Relaxed structures from a DFT study of a free-standing (111) film of 5 cation layers cut from polar orthorhombic (Pca21) Hf0.5Zr0.5O2; polar axis c, Hf and Zr in alternate planes, with 4 × (O replaced by NH) on each face per 45 Å² cell

They can include metastable forms, forms that only their symmetry keeps from distorting, and reference structures, such as a clean host or a free molecule. Many lattices were held, and may come from another functional. Learned potentials proposed many of the starting structures, and made any amorphous part.

A film (8 H, 10 Hf, 8 N, 32 O and 10 Zr atoms), relaxed in r2SCAN+rVV10:
68
Lattice="7.1419 0 0 3.5415 6.3552 0 0 0 30" pbc="T T F"
H 0.425 0.318 6.98
H 8.666 5.719 7.023
H 3.531 2.497 7.107
H 5.373 5.92 7.201
N 4.586 6.326 7.711
N 8.667 5.728 8.043
N 3.553 2.533 8.129
O 6.883 2.533 8.595
Hf 5.165 1.379 9.085
Zr 1.748 1.687 9.125
Zr 3.356 4.761 9.133
Hf 7.227 4.555 9.3
O 3.37 0.272 9.766
O 5.218 4.419 9.817
N 8.951 3.642 9.898
O 6.577 0.196 10.156
O 4.674 2.059 10.935
O 1.571 1.413 11.147
O 7.175 4.616 11.414
Zr 3.467 0.466 11.929
O 3.369 4.533 11.908
Zr 5.336 3.714 12.012
Hf 8.806 3.354 12.076
Hf 7.167 0.28 12.201
O 6.939 2.316 12.688
O 5.203 0.125 12.83
O 5.399 5.784 12.785
O 2.975 2.124 13.139
O 8.242 4.084 13.946
O 5.131 3.523 14.052
O 7.212 0.261 14.352
O 3.376 0.175 14.943
Zr 7.031 2.525 14.906
Zr 8.903 5.731 14.966
Hf 3.581 2.3 15.137
Hf 5.224 5.414 15.058
O 5.408 1.462 15.703
O 3.357 4.321 15.651
O 1.621 2.128 15.776
O 6.475 4.127 16.14
O 4.672 6.058 16.925
O 8.695 5.522 17.007
O 3.641 2.3 17.325
Zr 3.434 4.509 17.823
Zr 1.776 1.393 17.942
O 6.923 2.198 17.852
Hf 5.244 1.063 17.984
Hf 7.109 4.314 18.153
O 6.922 6.354 18.591
O 8.945 3.502 18.664
O 5.135 4.103 18.863
O 10.072 6.14 19.035
O 4.859 1.645 19.901
N 1.56 1.214 19.996
O 7.186 4.362 20.334
Zr 3.328 0.206 20.783
O 3.224 4.332 20.832
Hf 8.743 2.994 20.921
Zr 5.123 3.424 20.927
Hf 7.135 0.07 20.967
O 5.256 5.536 21.693
N 6.942 2.194 21.905
N 3.273 2.042 22.008
N 8.764 6.174 22.154
H 8.74 5.312 22.697
H 5.107 0.571 22.827
H 6.843 2.103 22.918
H 3.285 1.917 23.02

A film (8 H, 10 Hf, 8 N, 32 O and 10 Zr atoms), relaxed in r2SCAN+rVV10:
68
Lattice="7.1419 0 0 3.5415 6.3552 0 0 0 30.1" pbc="T T F"
H 0.557 0.267 7.013
H 8.695 5.663 7.094
H 3.577 2.582 7.213
H 5.491 5.849 7.302
N 4.677 6.254 7.766
N 8.743 5.707 8.113
N 3.539 2.589 8.237
N 6.98 2.544 8.68
Hf 5.244 1.401 9.147
Zr 1.712 1.683 9.148
Zr 3.445 4.78 9.125
Hf 7.267 4.538 9.376
O 3.406 0.258 9.83
O 5.245 4.507 9.919
O 9.052 3.697 10.023
O 6.572 0.122 10.25
O 4.715 2.079 11.005
O 1.585 1.464 11.19
O 7.246 4.565 11.473
Zr 3.507 0.458 11.949
Zr 5.383 3.707 12.095
O 3.404 4.505 12.061
Hf 8.856 3.352 12.211
Hf 7.202 0.266 12.27
O 6.972 2.293 12.793
O 5.454 5.783 12.824
O 5.224 0.109 12.908
O 2.995 2.076 13.225
O 8.275 4.06 14.042
O 5.166 3.514 14.139
O 7.257 0.227 14.418
Zr 7.057 2.5 14.982
O 3.406 0.144 15.065
Zr 8.949 5.723 15.056
Hf 3.629 2.265 15.204
Hf 5.252 5.397 15.175
O 3.357 4.283 15.719
O 5.458 1.435 15.766
O 1.65 2.089 15.88
O 6.509 4.085 16.238
O 4.633 6.052 17.006
O 8.741 5.538 17.121
O 3.716 2.262 17.363
Zr 3.42 4.438 17.89
Zr 1.821 1.403 17.98
O 6.911 2.14 18.029
Hf 5.237 1.046 18.148
Hf 7.196 4.292 18.246
O 6.897 6.345 18.652
N 9.009 3.404 18.778
O 5.154 4.088 18.944
O 10.006 6.062 19.258
O 1.559 1.074 20.069
O 4.634 1.678 20.074
N 7.245 4.427 20.493
Zr 3.378 0.112 20.849
Hf 8.727 3.026 20.844
Zr 5.388 3.507 20.908
Hf 10.641 6.338 21.113
O 3.266 4.154 21.222
O 6.855 2.062 21.62
O 5.256 5.532 21.801
N 8.757 6.253 22.293
N 2.682 1.765 22.411
H 5.18 0.693 22.926
H 8.647 5.424 22.872
H 3.309 2.345 22.96
H 2.155 1.216 23.087

A film (8 H, 10 Hf, 8 N, 32 O and 10 Zr atoms), relaxed in r2SCAN+rVV10:
68
Lattice="7.1419 0 0 3.5415 6.3552 0 0 0 30" pbc="T T F"
H 0.457 0.286 6.991
H 8.706 5.689 7.032
H 3.569 2.472 7.115
H 5.406 5.889 7.21
N 4.62 6.296 7.721
N 3.59 2.506 8.137
N 8.704 5.699 8.052
O 6.919 2.504 8.605
Hf 5.2 1.353 9.095
Zr 1.787 1.658 9.131
Zr 3.392 4.735 9.145
Hf 7.264 4.526 9.306
O 3.405 0.243 9.771
O 5.254 4.392 9.828
N 8.988 3.612 9.906
O 6.604 0.165 10.169
O 4.705 2.033 10.944
O 1.605 1.382 11.154
O 7.215 4.591 11.42
Zr 3.502 0.434 11.931
O 3.405 4.504 11.918
Zr 5.374 3.691 12.022
Hf 8.842 3.326 12.083
Hf 7.204 0.248 12.212
O 6.972 2.289 12.69
O 5.235 0.104 12.85
O 5.439 5.753 12.793
O 3 2.087 13.148
O 8.275 4.06 13.951
O 5.164 3.496 14.066
O 7.256 0.23 14.352
Zr 7.066 2.5 14.897
O 3.406 0.144 14.975
Zr 8.946 5.71 14.983
Hf 3.633 2.263 15.132
Hf 5.254 5.386 15.1
O 3.362 4.281 15.643
O 5.462 1.432 15.696
O 1.652 2.092 15.806
O 6.519 4.083 16.157
O 4.64 6.05 16.93
O 8.742 5.533 17.047
O 3.718 2.261 17.288
Zr 3.424 4.437 17.816
Zr 1.824 1.402 17.905
O 6.915 2.141 17.957
Hf 5.242 1.046 18.067
Hf 7.201 4.291 18.171
O 6.902 6.345 18.575
N 9.014 3.403 18.703
O 5.159 4.088 18.867
O 10.011 6.062 19.179
O 1.564 1.074 19.992
O 4.64 1.678 19.995
N 7.25 4.426 20.415
Zr 3.384 0.112 20.771
Hf 8.732 3.025 20.768
Zr 5.394 3.506 20.831
Hf 10.647 6.337 21.035
O 3.272 4.154 21.144
O 6.861 2.062 21.543
O 5.262 5.531 21.722
N 8.763 6.253 22.215
N 2.689 1.764 22.333
H 5.187 0.692 22.848
H 8.653 5.423 22.794
H 3.316 2.343 22.882
H 2.163 1.214 23.009
